{"compound": "the reaction CHCCCHCHO* + O* → CHCCCHCO* + OH* on Rh(100)", "method": "harmonic transition-state theory on RPBE//rev-vdW-DF2", "log10 of the forward rate constant in s⁻¹ (200 °C, per site at unit coverages)": 0.1, "log10 of the forward rate constant in s⁻¹ (300 °C, per site at unit coverages)": 2.2, "log10 of the forward rate constant in s⁻¹ (400 °C, per site at unit coverages)": 3.8, "log10 of the backward rate constant in s⁻¹ (300 °C, per site at unit coverages)": -1.7}
{"compound": "surface reaction H2O_ads → OH_ads + H_ads on Mo(321) with 3.6 × 10¹⁴ cm⁻² of preadsorbed N(CH3)2", "system": "lateral cell area: 1.11 nm²", "method": "harmonic transition-state theory on r²SCAN+rVV10//rev-vdW-DF2", "remark": "the same calculation in rev-vdW-DF2 missed its lab check on clean surfaces' barriers", "log10 of the forward rate constant in s⁻¹ (200 °C)": 11.0, "log10 of the forward rate constant in s⁻¹ (300 °C)": 11.3, "log10 of the forward rate constant in s⁻¹ (400 °C)": 11.6, "log10 of the backward rate constant in s⁻¹ (300 °C, per site at unit coverages)": -7.1}
{"compound": "the reaction CH3OH* → CH2OH* + H* on Ir(100)", "method": "harmonic transition-state theory on rev-vdW-DF2", "remark": "this method missed its lab check on barriers", "log10 of the forward rate constant in s⁻¹ (200 °C)": 7.7, "log10 of the forward rate constant in s⁻¹ (300 °C)": 8.4, "log10 of the forward rate constant in s⁻¹ (400 °C)": 8.9, "log10 of the backward rate constant in s⁻¹ (300 °C, per site at unit coverages)": 4.0, "log10 of the reaction probability per collision from the gas (300 °C)": -1.6}
{"compound": "reaction Ru(CH2CHCHCH2)(PhEt)* → Ru(cyclo[C(CHCH3)CHCHCHCHCH])(CH2CHCHCH2)* + H* on Ru(0001) precovered with 10.1 H per nm²", "system": "1.59 nm² cell, PhEt: ethylbenzene", "method": "harmonic transition-state theory on RPBE//rev-vdW-DF2", "remark": "an adsorbate's ring lies on the surface, and has nearly left its metal; the search may have missed a lower arrangement of the layer; may be too fast, as any rise to the separated fragments isn't counted", "log10 of the forward rate constant in s⁻¹ (200 °C)": 6.1, "log10 of the forward rate constant in s⁻¹ (300 °C)": 7.2, "log10 of the forward rate constant in s⁻¹ (400 °C)": 8.0}